First-principles data

## aqueous HF + As(OH)$_{2}$(OAs(OH)$_{2}$) reaction that gives AsF(OH)$_{2}$ + As(OH)$_{3}$, undissociated solutes at 1 mol L⁻¹ in pure water, no explicit solvent molecules
PBE0-D3(BJ)/SMD//B3LYP-D4 results
remark: checked against only a few measurements; the continuum hydrates HF too weakly
ΔG of reaction (25 °C): -36.3 kJ/mol

## aqueous reaction HF + C6H15FSi4 (SMILES F[Si]12C[SiH]3C[SiH](C[SiH](C3)C1)C2) → C6H16F2Si4 (SMILES C[SiH]1C[SiH]2C[SiH](C1)C[Si](F)(F)C2), undissociated solutes at 1 mol L⁻¹ in pure water, no explicit solvent molecules
ωB97M-V/C-PCM//B3LYP-D4 results
remark: checked against only a few measurements
ΔG of reaction (25 °C): -96.0 kJ/mol

## aqueous reaction with reactants Si(CH$_{3}$)$_{3}$(OSiH$_{3}$) and NH$_{3}$ and products Si(CH$_{3}$)$_{3}$(NH$_{2}$) and SiH$_{3}$(OH), undissociated solutes at 1 mol L⁻¹ in pure water, no explicit solvent molecules
r²SCAN-D4/SMD//B3LYP-D4 results
remark: checked against only a few measurements
ΔG of reaction (25 °C): 61.6 kJ/mol

## aqueous reaction with reactants SiH$_{2}$(CH$_{3}$)(SiH$_{2}$OH) and H$_{2}$O and products SiH$_{3}$(CH$_{3}$) and SiH$_{2}$(OH)$_{2}$, undissociated solutes at 1 mol L⁻¹ in pure water, no explicit solvent molecules
ωB97M-V/SMD//B3LYP-D4 results
remark: checked against only a few measurements
ΔG of reaction (25 °C): -122.5 kJ/mol
E$_{el}$(products) − E$_{el}$(reactants): -107.9 kJ/mol

## aqueous HF + Sn(OH)$_{3}$(OIn(OH)$_{2}$(H$_{2}$O)) reaction that gives InF(OH)$_{2}$(H$_{2}$O) + Sn(OH)$_{4}$, undissociated solutes at 1 mol L⁻¹ in pure water, no explicit solvent molecules
r²SCAN-D4/SMD//B3LYP-D4 results
remark: checked against only a few measurements; the continuum hydrates HF too weakly
ΔG of reaction (25 °C): -41.5 kJ/mol

## aqueous reaction with reactants H$_{3}$PO$_{4}$ and GeH$_{3}$(OH) and products H$_{2}$O and P(O)(OH)$_{2}$(OGeH$_{3}$), undissociated solutes at 1 mol L⁻¹ in pure water, no explicit solvent molecules
DLPNO-CCSD(T)/CBS//B3LYP-D4 plus ωB97M-V/SMD solvation results
remark: checked against only a few measurements
ΔG of reaction (25 °C): -13.2 kJ/mol

## aqueous reaction with reactants HF and Si(GeH$_{3}$)$_{2}$(OSiH$_{3}$)$_{2}$ and products SiF(GeH$_{3}$)(OSiH$_{3}$)$_{2}$ and GeH$_{4}$, undissociated solutes at 1 mol L⁻¹ in pure water, no explicit solvent molecules
PBE0-D3(BJ)/SMD//B3LYP-D4 results
remark: checked against only a few measurements; the continuum hydrates HF too weakly
ΔG of reaction (25 °C): -126.3 kJ/mol

## aqueous-phase reaction between HF and Nb(O)(OH)2(ONb(O)(OH)2) producing Nb(O)F(OH)2 and Nb(O)(OH)3, undissociated molecules at 1 mol/L in pure water, no explicit solvent
ωB97M-V/SMD//B3LYP-D4 results
remark: checked against only a few measurements; the continuum hydrates HF too weakly
ΔG of reaction (25 °C): -31.3 kJ/mol
E$_{el}$(products) − E$_{el}$(reactants): -19.3 kJ/mol

## conversion of Y(OH)$_{2}$(OYF$_{2}$(H$_{2}$O))(H$_{2}$O) into YF$_{3}$(H$_{2}$O) and Y(OH)$_{3}$(H$_{2}$O) by reaction with HF in water, undissociated solutes at 1 mol L⁻¹ in pure water, no explicit solvent molecules
r²SCAN-D4/SMD//B3LYP-D4 results
remark: checked against only a few measurements; the continuum hydrates HF too weakly
ΔG of reaction (25 °C): -32.6 kJ/mol

## the aqueous reaction H3PO4 + Si(OH)2(SiH3)2 → Si(OH)2(SiH3)(OP(O)(OH)2) + SiH4, undissociated molecules at 1 mol/L in pure water, no explicit solvent
PBE0-D3(BJ)/SMD//B3LYP-D4 results
remark: checked against only a few measurements
ΔG of reaction (25 °C): -104.0 kJ/mol

## aqueous reaction with reactants HF and SiH$_{3}$(OH) and products SiH$_{3}$F and H$_{2}$O, undissociated solutes at 1 mol L⁻¹ in pure water, no explicit solvent molecules
DLPNO-CCSD(T)/CBS//B3LYP-D4 plus ωB97M-V/SMD solvation results
remark: checked against only a few measurements; the continuum hydrates HF too weakly
ΔG of reaction (25 °C): -32.7 kJ/mol

## reaction between H$_{3}$PO$_{4}$ and Zr(OH)$_{3}$(OZrF$_{3}$) in aqueous solution giving ZrF$_{3}$(OP(O)(OH)$_{2}$) and Zr(OH)$_{4}$, undissociated solutes at 1 mol L⁻¹ in pure water, no explicit solvent molecules
DLPNO-CCSD(T)/CBS//B3LYP-D4 plus ωB97M-V/SMD solvation results
remark: checked against only a few measurements
ΔG of reaction (25 °C): 5.1 kJ/mol